crystal; case; functional; ZPE correction to the activation barrier, relative to the adsorbed state [eV]; difference in zero-point energy between the transition state and the separated reactants [eV]; ZPE(adsorbed state before reaction) − ZPE(separated reactants) [eV]; ZPE(product) − ZPE(separated reactants) [eV]
otherwise H-saturated Si(110); reaction GeH4(g) → GeH3* + H* (dissociative adsorption) at two bonded surface atoms (bare Si and bare Si), 1.25 nm² slab cell; r2SCAN+rVV10; -0.02; 0.01; 0.03; 0.07